Simulation summary

SiGe [No. 40] by PBE => volume 22.1 Å³ per atom
Ba3In2O3Se3 [No. 44] by PBE+D3 (remark: doubtful) => hole mass (harmonic mean over directions) 0.608 m_e